Simulation summary

Within PBEsol, the band of the Si-O stretch of OH bonded to Si (one mode per cell) at the reacting site after the step O-H* + Hf(OEt)4 → O-Hf(OEt)3* + EtOH on α-cristobalite SiO₂(101) surface with 4.9 single silanol groups per nm² (simulation cell of 1.6 nm²) (remark: not checked against measurements; the product may have lower forms; rough, from few k-points) is found to have a sum of the two in-plane components of the infrared intensity per cell of 100 km/mol.
Within r²SCAN+rVV10, the band of the symmetric Ru-C stretch of CH3 bonded to three Ru (one mode per cell) at the reacting site after the step OMe* → O* + CH3* (earlier: OMe is adsorbed alone) on clean Ru(0001) (simulation cell of 1.0 nm²) (remark: not checked against measurements; the product may have lower forms) is found to have an IR intensity per cell with the field normal to the surface of 0.3 km/mol.